DFT results

Task: estimate the transition-state theory on r2SCAN+rVV10 result for the reaction [C2F3O2]* + MoCl5 → Cl* + [C2F3O2]MoCl4 at a full inhibitor layer of CF3COOH (bound by CF3COOH + OH* → C2O2F3* + H2O; 3.4 per nm²) on amorphous SiO2 with 4.1 OH/nm² (at a gas pressure of 10 Pa, in a 1.45 nm² simulation cell) (remark: not checked against measurements; one patch of a glass that a learned potential made; the slab has a lower form; with estimated vibrations).
Answer: log10(net TOF / s⁻¹) at 250 °C, without competing reactions -12.7, log10(net TOF / s⁻¹) at 400 °C, without competing reactions -10.0 and log10(net TOF / s⁻¹) at 550 °C, without competing reactions -8.2

Task: estimate the transition-state theory on rev-vdW-DF2//r2SCAN+rVV10 result for the reaction [CHO2]* + Ru(tmm)(CO)3 → [CHO2]Ru(tmm)(CO)2* + CO (Ru(tmm)(CO)3 = tricarbonyl(trimethylenemethane)ruthenium) at a full inhibitor layer of HCOOH (bound by HCOOH + NH2* → CHO2* + NH3; 4.3 per nm²) on amorphous Si3N4 with surface densities of 4.3 NH2 and 4.3 NH per nm² (at a gas pressure of 10 Pa, in a 1.16 nm² simulation cell) (remark: not checked against measurements; an unconfirmed saddle; its edge-sharing tetrahedra may be unusually reactive; one patch of a glass that a learned potential made; the slab has a lower form; with estimated vibrations).
Answer: log10(net TOF / s⁻¹) at 150 °C, without competing reactions -16.4, log10(net TOF / s⁻¹) at 250 °C, without competing reactions -13.3 and log10(net TOF / s⁻¹) at 350 °C, without competing reactions -11.2